Calculated properties

[a mean-field microkinetic model on rev-vdW-DF2 (worse than guessing on published processes)] thermal ALD of NiSi2 on Si-terminated NiSi2(111) from Ni(dmap)2, then Si3H8, doses: 10 Pa for 2 s then 100 Pa for 10 s, with 5 s purges, dmap: 1-dimethylamino-2-propoxide (remark: this model missed its lab check; growth from the precursor alone may be false; the model has no sink for the precursor's carbon, so any that stays limits growth; saturation is unsure, as dense layers rebuild the surface; no growth of NiSi2, with solid SiO2 favoured; that may be false, as this functional puts deposition too far uphill; not yet steady): net Ni growth per cycle (100 °C) = 0.00 atoms/nm², net Si growth per cycle (100 °C) = 0.00 atoms/nm²
[a mean-field microkinetic model on r²SCAN+rVV10//rev-vdW-DF2 (worse than guessing on published processes)] thermal ALD of NiSi on Ni/Si-terminated NiSi(111) from NiCp2, then SiH2I2, doses: 10 Pa for 2 s then 100 Pa for 10 s, with 5 s purges (remark: this model missed its lab check; the model has no sink for the precursor's carbon, so any that stays limits growth; some by-products' volatility is assumed; no growth of NiSi, with solid SiC favoured; that may be false, as this functional puts deposition too far uphill): net Ni growth per cycle (200 °C) = 0.00 atoms/nm², net Si growth per cycle (200 °C) = 0.00 atoms/nm², net Ni growth per cycle (300 °C) = 0.00 atoms/nm², net Si growth per cycle (300 °C) = 0.00 atoms/nm²
[a mean-field microkinetic model on rev-vdW-DF2 (worse than guessing on published processes)] thermal ALD of Ni2Si on Ni-terminated δ-Ni2Si(100) (axes b < a < c) from Ni(dmap)2, then SiH3CH3, doses: 10 Pa for 2 s then 100 Pa for 10 s, with 5 s purges, dmap: 1-dimethylamino-2-propoxide (remark: this model missed its lab check; growth from the precursor alone may be false; the model has no sink for the precursor's carbon, so any that stays limits growth; saturation is unsure, as dense layers rebuild the surface; no growth of Ni2Si, with solid SiO2 favoured; that may be false, as this functional puts deposition too far uphill): net Ni growth per cycle (100 °C) = 0.00 atoms/nm², net Si growth per cycle (100 °C) = 0.00 atoms/nm²